Computed values

PBEsol run on Zr2AgIn [P4/mmm] finished: c13 = 97.60 GPa, c33 = 156.2 GPa, c44 = 77.09 GPa, ν_VRH = 0.319, longitudinal acoustic velocity (polycrystalline average) = 4.550 km/s, transverse acoustic velocity vT in polycrystalline form = 2.347 km/s
PBEsol run on Fe6AlGaSi4 [P6/mmm] finished: c13 = 92.30 GPa, c33 = 338.6 GPa, c44 = 92.52 GPa, highest Γ-point phonon frequency of the simulation cell = 487.1 cm^-1, largest single-site spin moment (m_max) = 1.440 Bohr magnetons, magneto-crystalline anisotropy energy per atom (positive values indicate an easy axis) = 0.102 meV per atom
PBEsol run on Cr2SbTe6 [P-31m, #162] (remark: not the ground state) finished: c13 = 33.23 GPa, c33 = 57.43 GPa, c44 = 13.43 GPa, largest single-site spin moment (m_max) = 2.669 Bohr magnetons, ν_VRH = 0.342, longitudinal acoustic velocity (polycrystalline average) = 3.133 km/s
PBEsol run on BaYIn2 [P4/mmm, #123] finished: c13 = 32.27 GPa, c33 = 67.66 GPa, c44 = 32.85 GPa, ν_VRH = 0.297
PBEsol run on Ba3Au [R-3m, #166] finished: c13 = 6.41 GPa, c33 = 19.98 GPa, c44 = 4.93 GPa, ν_VRH = 0.296, longitudinal acoustic velocity (polycrystalline average) = 1.968 km/s, transverse acoustic velocity vT in polycrystalline form = 1.059 km/s
PBEsol run on Fr5HF4 [I4/m] finished: c13 = 10.12 GPa, c33 = 40.84 GPa, c44 = 6.78 GPa, ν_VRH = 0.299, longitudinal acoustic velocity (polycrystalline average) = 2.204 km/s, transverse acoustic velocity vT in polycrystalline form = 1.180 km/s
PBEsol run on Co2Pt3Ni [P-3m1, #164] finished: c13 = 145.9 GPa, c33 = 420.8 GPa, c44 = 86.64 GPa, largest single-site spin moment (m_max) = 1.922 Bohr magnetons, ν_VRH = 0.307, longitudinal acoustic velocity (polycrystalline average) = 4.980 km/s
PBEsol run on TaNbW2 [P4/mmm] finished: c13 = 189.6 GPa, c33 = 397.1 GPa, c44 = 72.17 GPa, ν_VRH = 0.356, longitudinal acoustic velocity (polycrystalline average) = 4.764 km/s, transverse acoustic velocity vT in polycrystalline form = 2.250 km/s
PBEsol run on HgP2 [Cm, #8] (remark: doubtful: it relaxed to a cell whose proportions differ from the given one's by over 8%) finished: c13 = 10.20 GPa, c33 = 31.79 GPa, c44 = 2.53 GPa, ν_VRH = 0.297
PBEsol run on SrNiSi2 [R-3m, #166] finished: c13 = 40.44 GPa, c33 = 118.2 GPa, c44 = 52.22 GPa, ν_VRH = 0.252, longitudinal acoustic velocity (polycrystalline average) = 5.861 km/s, transverse acoustic velocity vT in polycrystalline form = 3.376 km/s
PBEsol run on CuRhF6 [P-31c, #163] finished: c13 = 45.75 GPa, c33 = 115.6 GPa, c44 = 38.29 GPa, largest single-site spin moment (m_max) = 0.773 Bohr magnetons, ν_VRH = 0.271
rVV10 run on SnZrO3 [R-3, #148] finished: c13 = 17.56 GPa, c33 = 25.75 GPa, c44 = 10.19 GPa, ν_VRH = 0.263
PBEsol run on RbGaPH [P3m1, #156] finished: c13 = 20.28 GPa, c33 = 45.47 GPa, c44 = 25.49 GPa, ν_VRH = 0.230, longitudinal acoustic velocity (polycrystalline average) = 4.424 km/s, transverse acoustic velocity vT in polycrystalline form = 2.620 km/s
PBEsol run on Si7C4Ge3 [R3] finished: c13 = 51.64 GPa, c33 = 316.5 GPa, c44 = 90.93 GPa, ν_VRH = 0.200, HV (empirical estimate) = 15.34 GPa
PBEsol run on Y2ScZn [P4mm, #99] finished: c13 = 40.32 GPa, c33 = 74.01 GPa, c44 = 38.50 GPa, ν_VRH = 0.261, longitudinal acoustic velocity (polycrystalline average) = 4.365 km/s, transverse acoustic velocity vT in polycrystalline form = 2.484 km/s
PBEsol run on BaB2GeO6 [R-3, #148] finished: c13 = 84.78 GPa, c33 = 120.5 GPa, c44 = 34.31 GPa, ν_VRH = 0.318
PBEsol run on MnPdNi4 [P4mm, #99] finished: c13 = 176.2 GPa, c33 = 250.3 GPa, c44 = 123.8 GPa, largest single-site spin moment (m_max) = 3.375 Bohr magnetons, ν_VRH = 0.322, longitudinal acoustic velocity (polycrystalline average) = 5.393 km/s
PBEsol run on Bi6TeO12 [R-3, #148] finished: c13 = 71.98 GPa, c33 = 210.3 GPa, c44 = 27.70 GPa, ν_VRH = 0.365
PBEsol run on KIrS2 [R-3m, #166] finished: c13 = 43.37 GPa, c33 = 84.53 GPa, c44 = 36.43 GPa, ν_VRH = 0.261, longitudinal acoustic velocity (polycrystalline average) = 4.621 km/s, transverse acoustic velocity vT in polycrystalline form = 2.627 km/s
PBEsol run on Ti3VFe4 [P4/mmm, #123] finished: c13 = 136.3 GPa, c33 = 377.6 GPa, c44 = 77.74 GPa, largest single-site spin moment (m_max) = 0.433 Bohr magnetons, ν_VRH = 0.312, longitudinal acoustic velocity (polycrystalline average) = 6.902 km/s
PBEsol run on Ta2WMn [P4/mmm, #123] finished: c13 = 171.3 GPa, c33 = 426.6 GPa, c44 = 83.40 GPa, ν_VRH = 0.334, longitudinal acoustic velocity (polycrystalline average) = 4.874 km/s, transverse acoustic velocity vT in polycrystalline form = 2.431 km/s
PBEsol run on TaAs2 [I4/mmm, #139] finished: c13 = 89.69 GPa, c33 = 284.6 GPa, c44 = 77.00 GPa, ν_VRH = 0.257, longitudinal acoustic velocity (polycrystalline average) = 5.007 km/s, transverse acoustic velocity vT in polycrystalline form = 2.862 km/s
PBEsol run on Cs2CuAuCl2Br4 [I4/mmm, #139] finished: c13 = 6.47 GPa, c33 = 26.84 GPa, c44 = 5.60 GPa, ν_VRH = 0.290, longitudinal acoustic velocity (polycrystalline average) = 2.302 km/s, transverse acoustic velocity vT in polycrystalline form = 1.251 km/s
PBEsol run on FeCo8 [I4/mmm] finished: c13 = 196.8 GPa, c33 = 324.1 GPa, c44 = 155.2 GPa, largest single-site spin moment (m_max) = 2.585 Bohr magnetons, ν_VRH = 0.302, longitudinal acoustic velocity (polycrystalline average) = 6.449 km/s
PBEsol run on CsAgPbF6 [P312] finished: c13 = 14.10 GPa, c33 = 20.03 GPa, c44 = 8.60 GPa, ν_VRH = 0.371
PBEsol run on RbKCdO2 [I4mm, #107] finished: c13 = 23.91 GPa, c33 = 82.66 GPa, c44 = 9.01 GPa, ν_VRH = 0.311, longitudinal acoustic velocity (polycrystalline average) = 3.440 km/s, transverse acoustic velocity vT in polycrystalline form = 1.802 km/s
rVV10 run on HfSeH2 [R-3m, #166] finished: c13 = 14.31 GPa, c33 = 62.31 GPa, c44 = 12.84 GPa, ν_VRH = 0.267
PBEsol run on Co5Cu [P-6m2] finished: c13 = 121.6 GPa, c33 = 413.1 GPa, c44 = 86.01 GPa, largest single-site spin moment (m_max) = 1.607 Bohr magnetons, ν_VRH = 0.309, longitudinal acoustic velocity (polycrystalline average) = 6.186 km/s
PBEsol run on TaPd2Zn [P4/mmm, #123] finished: c13 = 158.7 GPa, c33 = 249.6 GPa, c44 = 112.1 GPa, ν_VRH = 0.318, longitudinal acoustic velocity (polycrystalline average) = 4.838 km/s, transverse acoustic velocity vT in polycrystalline form = 2.501 km/s
LDA run on CuInCl4 [I-4, #82] finished: c13 = 23.56 GPa, c33 = 34.88 GPa, c44 = 12.89 GPa, ν_VRH = 0.350
LDA run on ordered LiBr0.5I0.5 [I-42d, #122] finished: c13 = 17.80 GPa, c33 = 24.47 GPa, c44 = 7.43 GPa, ν_VRH = 0.381, longitudinal acoustic velocity (polycrystalline average) = 2.797 km/s, transverse acoustic velocity vT in polycrystalline form = 1.225 km/s
PBEsol run on Cs2NiBrCl5 [I4mm, #107] finished: c13 = 8.39 GPa, c33 = 16.29 GPa, c44 = 7.25 GPa, median optical excitation energy = 3.651 eV, ν_VRH = 0.271